| Formula | Method | Valence-band edge of Sr2TiO4 above that of Cu2ZnSnS4 [eV] | Conduction-band edge of Sr2TiO4 above that of Cu2ZnSnS4 [eV] |
|---|---|---|---|
| Sr2TiO4 (001) [I4/mmm]/Cu2ZnSnS4 (001) [I-4], lattice match 2 | r2SCAN+rVV10 with HSE06 band edges | -1.79 | 0.410 |